compound & symmetry & system & method & remark & result \\
\hline
rhombohedral barium platinum silicide Ba$_2$PtSi & R3m & - & AM05 & - & formation energy -0.69 eV/atom \\
tetragonal Ca-Ag-Mg compound Ca$_3$AgMg$_2$ & P4/mmm & - & LAK & - & average DOS within approximately ±0.2 eV of the Fermi level 0.743 states/eV per atom \\
orthorhombic Co-Sn-Pb compound Co$_2$Sn$_3$Pb & Fmm2 & - & r²SCAN & - & density 10.10 g/cm³; avg. NN distance r$_{NN}$ 2.723 angstrom; a-axis lattice constant 5.495 angstrom; b-axis length 9.088 angstrom; unit cell dimension c 8.973 angstrom; average bond length from Sn to its 15 closest atoms 3.175 angstrom \\
orthorhombic Hg$_4$ZnSe$_2$Te$_3$ & Imm2 & +3% shear strain between [001] and [010] & vdW-DF3-opt2 & - & calculated VBM–CBM gap 0.00 eV \\
orthorhombic yttrium silver hafnium sulfide YAgHfS$_4$ & Imma & - & GW (G0W0 from r2SCAN) & - & calculated VBM–CBM gap 1.76 eV \\
monoclinic Sc$_2$Se$_3$ (scandium(III) selenide) & C2/m & - & DFT-LDA & without LO-TO splitting & highest optical phonon frequency at Γ 309 cm-1 \\
rhombohedral sodium strontium tin bromide Na$_2$SrSnBr$_6$ & R3 & - & GGA-PBEsol & - & modulus of rigidity (Hill average) 6.30 GPa; Young's modulus E in the Hill approximation 17.07 GPa; elastic modulus C$_{11}$ 27.72 GPa; elastic modulus C$_{12}$ 16.68 GPa; elastic modulus C$_{13}$ 16.17 GPa \\
rhombohedral Sb$_3$Se$_2$ & R$\bar{3}$m & -3.6% biaxial strain in the (0001) plane & r²SCAN & doubtful & d$_{max}$ from Se to its first coordination shell 3.480 angstrom \\